r²SCAN+rVV10 with HSE06 band edges predicts that an As-for-S substitution (As_S) in galena (PbS) (Δμ_i = 0 for all elements, relative to the elemental phases) (remark: not checked against measurements) has a formation energy (E_F = E_g/2) of 1.40 eV and a stable charge state q at midgap E_F of -1 e. PBEsol on HSE06 geometries gives a Cr interstitial defect (Cr_i) in alpha-Ge (at the measured lattice, charge +1, spin 5/2, about Td symmetry, nucleus: Ge with 4 Ge at 2.45 Å, 6.19 Å from the atom with the most spin, mean of 12 alike) a Voronoi atomic spin population ρ of 0.005 electrons.